Simulation summary

amorphous SiCN:H with a hydrogen content of 39 at.% (simulation cell Si36N22C28H54), reaction Si-C + NH3 → Si-NH2 + H-C of one molecule with one Si-C bond, one typical bond, r = 1.85 Å, θ(Si–C–X) = 104°/111°/116°, nearest neighbors of attacked Si: 1 N and 3 C, of leaving C: 1 H and 3 Si by transition-state theory on r²SCAN+rVV10 (remark: not checked against measurements; the glass is a bond-switching model; no tunnelling or back reaction) => log10 prefactor (s⁻¹, incl. ZPE term, 900 °C) 9.7
a-InGaZnO4 obtained at a quenching rate of 3 K ps⁻¹, free of defects by HSE06 on r²SCAN geometries (remark: such values missed their lab check; a learned potential made the glass) => mean size of the quadrupole coupling C_Q of ⁶⁷Zn (highest of 7 quenched samples) 24.7 MHz, scatter (1σ) of the mean size of the quadrupole coupling C_Q of ⁶⁷Zn (over 7 quenched samples) 1.2 MHz, mean size of the quadrupole coupling C_Q of ⁷¹Ga (mean over 7 quenched samples) 16.5 MHz, mean size of the quadrupole coupling C_Q of ⁷¹Ga (lowest of 7 quenched samples) 15.2 MHz, mean size of the quadrupole coupling C_Q of ⁷¹Ga (highest of 7 quenched samples) 18.2 MHz, scatter (1σ) of the mean size of the quadrupole coupling C_Q of ⁷¹Ga (over 7 quenched samples) 1.0 MHz